At the DFT-PBEsol level, BeHgMnTe3 (space group Imm2) (remark: not the ground state; without LO-TO splitting) shows a highest Γ-point phonon frequency of 430 cm-1.

At the BEEF-vdW level, Mg3ZnSi2 (space group Pn-3m) shows an average DOS within approximately ±0.4 eV of the Fermi level of 0.165 states/eV per atom, a Hill shear modulus of 37.82 GPa, a Hill-averaged Young's modulus of 92.73 GPa, a maximum zone-centre vibrational frequency of the computational cell of 335.2 cm-1, an energy of mixing ΔE_mix (reference states: Mg2Si and Zn2Si, both in space group Fm-3m) of 7.514 meV per atom and an isotropic Poisson ratio (VRH) of 0.226.